Calculated properties

crystal	symmetry	case	method	remark	¹⁷O principal hyperfine coupling constant (smallest in magnitude) [MHz]	intermediate-magnitude principal value of the ¹⁷O hyperfine tensor [MHz]	largest-magnitude principal value of the ¹⁷O hyperfine tensor [MHz]	core-polarization contribution to the ¹⁷O isotropic hyperfine coupling constant [MHz]
alpha-Al2O3	#167	interstitial N atom, charge +2, spin 1/2, about C1 symmetry, nucleus: O with 4 Al at 1.87 to 2.00 Å, 2.32 Å from the atom with the most spin	HSE06	a lower, rearranged state exists	-4.17	-4.23	-31.9	7.12
periclase (MgO)	-	vacant Mg site, charge +1, spin 3/2, about C2v symmetry, nucleus: O with 6 Mg at 2.07 to 2.14 Å, 2.94 Å from the atom with the most spin, mean of 8 alike	HSE06	HSE06, which gave the structure, may spread the hole too far	1.05	1.08	-4.15	1.39